With DFT (PBEsol), we obtain for trigonal TaNbN [P31m, no. 157] an average DOS within approximately ±0.4 eV of the Fermi level of 0.401 states/eV per atom.
With DFT (PBEsol), we obtain for substitutional tantalum on the titanium site (site 2 of 2) in orthorhombic Ti$_{3}$VSi$_{8}$ [C222, no. 21] (1 out of 6) an average DOS within approximately ±0.4 eV of the Fermi level of 0.312 states/eV per atom.
Calculations on Au substituting for Ni in CoNi2Al3 [P-3m1] (16.7% Au) with optB88-vdW yield an average DOS within approximately ±0.4 eV of the Fermi level of 0.564 states/eV per atom.
With r²SCAN+rVV10, we obtain for ScGe2GaTe5 [P3m1] an average DOS within approximately ±0.4 eV of the Fermi level of 0.308 states/eV per atom.
Calculations on Fe substituting for Ru (8-fold site) in Hf3Ru2 [P-3] (1 in 12) with DFT (r2SCAN) yield an average DOS within approximately ±0.4 eV of the Fermi level of 0.735 states/eV per atom.
Calculations on B2 CoFe [Pm-3m, no. 221] with DFT (PBEsol) (remark: doubtful) yield an average DOS within approximately ±0.4 eV of the Fermi level of 0.739 states/eV per atom and a spin polarisation near the Fermi level of -56.88 %.
With DFT (PBEsol), we obtain for a two-dimensional crystal of ordered NbS₀.₅Te₀.₅Se an average DOS within approximately ±0.4 eV of the Fermi level of 0.679 states/eV per atom and a mixing enthalpy ΔH$_{mix}$ with respect to Nb$_{2}$SSe$_{3}$ and Nb$_{2}$STe$_{3}$ in the same 2D structure of -2.965 meV atom⁻¹.
With DFT (PBEsol), we obtain for orthorhombic Co$_{2}$Ni$_{2}$Si$_{7}$Ge [Fmm2, no. 42] an average DOS within approximately ±0.4 eV of the Fermi level of 0.229 states/eV per atom.
Calculations on substitutional oxygen on the nitrogen site in rocksalt InN (x_O = 25%) with DFT (PBE) yield an average DOS within approximately ±0.4 eV of the Fermi level of 0.152 states/eV per atom.
Calculations on monoclinic Ti$_{2}$WVO$_{8}$ [Cm, no. 8] with DFT (PBEsol) yield an average DOS within approximately ±0.4 eV of the Fermi level of 0.400 states/eV per atom, a spin polarisation near the Fermi level of 45.78 % and a highest spin magnetic moment among all atomic sites of 1.315 μ_B.
With rVV10, we obtain for substitutional antimony on the selenium site (next to 3 Zr) in hexagonal ZrMoSe$_{4}$ [P-6m2, no. 187] (1 out of 16) an average DOS within approximately ±0.4 eV of the Fermi level of 0.344 states/eV per atom.
Calculations on a neutral selenium-site vacancy (next to 3 Pt) in trigonal ZrPtS$_{2}$Se$_{2}$ [P3m1, no. 156] (supercell size: 24 atoms) with DFT-LDA yield an average DOS within approximately ±0.4 eV of the Fermi level of 0.282 states/eV per atom.
With DFT (PBEsol), we obtain for monoclinic AgAl$_{6}$ [C2/m, no. 12] an average DOS within approximately ±0.4 eV of the Fermi level of 0.381 states/eV per atom.
With DFT (r2SCAN), we obtain for substitutional platinum on the nickel site in rhombohedral Ni$_{2}$Cu$_{3}$ [R-3m, no. 166] (x_Pt = 25%) an average DOS within approximately ±0.4 eV of the Fermi level of 0.686 states/eV per atom and a spin polarisation near the Fermi level of -40.71 %.
With DFT-LDA, we obtain for a neutral W vacancy (site 1 of 2) in TaW3Si8 [Pmmm] (24-atom cell) an average DOS within approximately ±0.4 eV of the Fermi level of 0.290 states/eV per atom.
With DFT (PBE), we obtain for the neutral barium self-interstitial in rhombohedral BaHfAl$_{4}$ [R3m, no. 160] (24-atom simulation cell, +1% equibiaxial strain parallel to (111)) an average DOS within approximately ±0.4 eV of the Fermi level of 0.553 states/eV per atom.
Calculations on substitutional hafnium on the titanium site in tetragonal TaTiCN [P4/mmm, no. 123] (1 out of 8) with DFT (r2SCAN) yield an average DOS within approximately ±0.4 eV of the Fermi level of 0.336 states/eV per atom.
Calculations on cubic Ga$_{4}$P$_{3}$N [P-43m, no. 215] with DFT (PBEsol) (remark: doubtful) yield an average DOS within approximately ±0.4 eV of the Fermi level of 0.043 states/eV per atom.
Calculations on hexagonal TaNb$_{2}$N$_{3}$ [P-6m2, no. 187] with TPSS yield an average DOS within approximately ±0.4 eV of the Fermi level of 0.098 states/eV per atom.
Calculations on hexagonal Ta$_{9}$Co$_{2}$S$_{6}$ [P-62m, no. 189] with DFT (PBEsol) yield an average DOS within approximately ±0.4 eV of the Fermi level of 0.514 states/eV per atom.
With LAK, we obtain for a neutral B vacancy in YB6 [Pm-3m] (28-atom cell) an average DOS within approximately ±0.4 eV of the Fermi level of 0.135 states/eV per atom.
With r²SCAN+rVV10, we obtain for substitutional zinc on the cobalt site in tetragonal CoAl$_{3}$ [P4/mmm, no. 123] (1 out of 8) an average DOS within approximately ±0.4 eV of the Fermi level of 0.432 states/eV per atom.
With DFT (PBEsol), we obtain for a neutral Au vacancy (site 1 of 2) in Au3In [Pmmn] (32-atom cell) an average DOS within approximately ±0.4 eV of the Fermi level of 0.311 states/eV per atom.
Calculations on substitutional boron on the phosphorus site (next to 2 Mo and 4 Ta) in orthorhombic TaWMo$_{2}$P$_{4}$ [Pmm2, no. 25] (x_B = 25%) with DFT (PBEsol) yield an average DOS within approximately ±0.4 eV of the Fermi level of 0.398 states/eV per atom.
With DFT (PBE), we obtain for a neutral nitrogen-site vacancy (next to 2 Sc and 4 Ti) in orthorhombic ScTiN$_{2}$ [Pmmn, no. 59] (supercell size: 32 atoms) an average DOS within approximately ±0.4 eV of the Fermi level of 0.326 states/eV per atom.
Calculations on orthorhombic TaWO$_{4}$ [Cmmm, no. 65] with DFT (PBEsol) yield an average DOS within approximately ±0.4 eV of the Fermi level of 0.423 states/eV per atom.
With DFT-LDA, we obtain for a neutral C vacancy (next to 3 Ta and 3 Zr) in ZrTa2C3 [P-3m1] (24-atom cell) an average DOS within approximately ±0.4 eV of the Fermi level of 0.309 states/eV per atom.
With DFT (r2SCAN), we obtain for neutral antisite antimony on the gallium sublattice in rhombohedral GaBSb$_{2}$ [R3m, no. 160] (supercell size: 28 atoms) (remark: doubtful: the average over energy may be far from the value at the Fermi level itself, and can even change the other way) an average DOS within approximately ±0.4 eV of the Fermi level of 0.110 states/eV per atom.
With DFT (PBE), we obtain for a neutral N vacancy (site 1 of 7) in Hf7ZrCN7 [P1] (32-atom cell) an average DOS within approximately ±0.4 eV of the Fermi level of 0.253 states/eV per atom.
With DFT (r2SCAN), we obtain for substitutional tungsten on the titanium site in trigonal HfZrTiN$_{3}$ [P3m1, no. 156] (1 out of 4) an average DOS within approximately ±0.4 eV of the Fermi level of 0.334 states/eV per atom.
Calculations on substitutional niobium on the tungsten site in trigonal WMo$_{2}$ [P-3m1, no. 164] (+1.2% (0001) biaxial strain ({111} of the parent cubic lattice), 16.7% Nb-doped) with DFT (PBEsol) yield an average DOS within approximately ±0.4 eV of the Fermi level of 0.549 states/eV per atom.
With DFT (PBE), we obtain for substitutional germanium on the silicon site (next to 2 Ni and 4 Pt) in monoclinic Pt$_{3}$NiSi$_{4}$ [Pm, no. 6] (1 out of 16) an average DOS within approximately ±0.4 eV of the Fermi level of 0.283 states/eV per atom.